The (0 4 1) surface plane of ScGe$_2$ (Cmcm) was studied in r2SCAN, where its E$_{vac}$ − E$_F$ equals 4.49 eV.
Within r2SCAN, GaTa$_4$C$_2$ (Cmcm) is found to have a B$_0$ of 250 GPa.
Within r2SCAN+rVV10, InBi$_3$S$_6$ (P2$_1$/m) is found to have a net magnetic moment μ of 0.00 Bohr magnetons per atom.
Within r2SCAN, without spin-orbit coupling, at 300 K, Na2Mg3Mo4O16 (P1) is found to have a m*$_{DOS}$,e of 8.24 m_e and a density of states effective mass of holes m$_{dh}$ of 13.69 m_e.
Within r2SCAN+rVV10, CdP$_4$O$_{11}$ (P$\bar{1}$) is found to have a modulus of rigidity (G) of 23 GPa and a modulus of elasticity in tension of 56 GPa.
Within r2SCAN, Ca9Sn3O2 (P-3m1) is found to have a modulus of rigidity (G) of 43 GPa and a modulus of elasticity in tension of 100 GPa.
Within a fit to the RPA's screening (on r2SCAN's bands), BiZn$_2$O$_6$P (Pnma) is found to have an inverse range of the dielectric screening of 1.40 Å⁻¹.
Within HSE06, PbLi$_4$O$_4$ (Cmcm) is found to have a calculated smallest valence-to-conduction band separation at the same k-point of 3.00 eV.
Within MPB, on r2SCAN+rVV10 with the gap of HSE06, CdCs$_2$GeTe$_4$ (I$\bar{4}$2m) (remark: the shortest wavelength that was tried) is found to have a shortest wavelength with anomalous dispersion in a waveguide of 971 nm.
The (0 2 1) surface plane of mullite-type Al$_2$Ga$_2$Bi$_2$O$_9$ was studied in r2SCAN, where its surface energy γ equals 1.14 J/m2.
Within r2SCAN, the (1 0 1) surface plane of SnGaCuSe$_4$ (I$\bar{4}$) (remark: may be polar) is found to have a surface energy γ of 0.47 J/m2.
Heusler SnMnPd$_2$ was studied in r2SCAN, from the optical spectrum, where its plasma frequency ω$_p$ of the free electrons equals 6.79 eV.